Computed values

At the r2SCAN+rVV10 level, a free-standing (010) film of 4 cation layers cut from polar orthorhombic (Pca21) Hf0.5Zr0.5O2 (polar axis c, Hf and Zr in alternate planes, with 2 H2O taken up on each face per 27 Å² cell) (remark: not checked against measurements) shows a mean bond length of O bound to 4 cations (at the surface) of 2.17 Å, a mean Bader charge of O bound to 4 cations (at the surface) of -1.34 e, a mean bond length of OH bound to 1 cation (at the surface) of 2.01 Å, a mean Bader charge of OH bound to 1 cation (at the surface) of -0.66 e, a mean bond length of OH bound to 2 cations (at the surface) of 2.16 Å and a mean Bader charge of OH bound to 2 cations (at the surface) of -0.68 e.

At the r2SCAN+rVV10 level, a vacuum-separated ZrO2 (111) slab containing 5 cation layers and constructed from the monoclinic structure (space group P21/c) (with 1 HCl taken up on each face per 49 Å² cell) (remark: not checked against measurements) shows a mean bond length of O bound to 4 cations (at the surface) of 2.21 Å, a mean Bader charge of O bound to 4 cations (at the surface) of -1.34 e, a mean bond length of OH bound to 2 cations (at the surface) of 2.14 Å and a mean Bader charge of OH bound to 2 cations (at the surface) of -0.70 e.

According to r2SCAN+rVV10, a polar o-phase (Pca21) HfO2 (111) film with 5 layers of metal ions and vacuum on both sides (polar axis c, with 1 HCl taken up on each face per 45 Å² cell) (remark: not checked against measurements) has a mean bond length of O bound to 4 cations (at the polarization's negative face) of 2.18 Å, a mean Bader charge of O bound to 4 cations (at the polarization's negative face) of -1.32 e, a mean bond length of OH bound to 2 cations (at the polarization's negative face) of 2.14 Å and a mean Bader charge of OH bound to 2 cations (at the polarization's negative face) of -0.68 e.

At the r2SCAN+rVV10 level, a (210) slab in vacuum with 16 cation layers cleaved from bulk rock-salt MgO (space group Fm-3m) (bare) (remark: not checked against measurements) shows a mean bond length of O bound to 4 cations (at the surface) of 2.06 Å, a mean Bader charge of O bound to 4 cations (at the surface) of -1.66 e, a mean bond length of O bound to 5 cations (at the surface) of 2.04 Å and a mean Bader charge of O bound to 5 cations (at the surface) of -1.66 e.

At the r2SCAN+rVV10 level, a free-standing (0001) film of 4 cation layers cut from hexagonal (P-3m1) La2O3 (indexed on a 3.9 × 3.9 × 6.1 Å cell, 2×2 cell, with 7 H2O taken up on each face per 53 Å² cell) (remark: not checked against measurements; the film left that phase as it relaxed, and what it became depends on the search; the phase may yet survive in DFT) shows a mean bond length of O bound to 4 cations (at the surface) of 2.50 Å, a mean Bader charge of O bound to 4 cations (at the surface) of -1.37 e, a mean bond length of OH bound to 2 cations (at the surface) of 2.55 Å, a mean Bader charge of OH bound to 2 cations (at the surface) of -0.74 e, a mean bond length of OH bound to 3 cations (at the surface) of 2.48 Å and a mean Bader charge of OH bound to 3 cations (at the surface) of -0.73 e.

According to r2SCAN+rVV10, an unsupported 8-cation-layer slab model of the (01-12) surface of α-Ga2O3 (corundum, R-3c) (indexed on a 5.0 × 5.0 × 13.4 Å cell, with 3 H2O taken up on each face per 27 Å² cell) (remark: not checked against measurements) has a mean bond length of O bound to 4 cations (at the surface) of 2.00 Å, a mean Bader charge of O bound to 4 cations (at the surface) of -1.32 e, a mean bond length of OH bound to 1 cation (at the surface) of 1.85 Å, a mean Bader charge of OH bound to 1 cation (at the surface) of -0.66 e, a mean bond length of OH bound to 3 cations (at the surface) of 2.05 Å and a mean Bader charge of OH bound to 3 cations (at the surface) of -0.67 e.

According to r2SCAN+rVV10, a (110) slab in vacuum with 9 cation layers cleaved from bulk rock-salt ZnO (space group Fm-3m) (bare) (remark: not checked against measurements) has a mean bond length of O bound to 4 cations (at the surface) of 2.08 Å and a mean Bader charge of O bound to 4 cations (at the surface) of -1.23 e.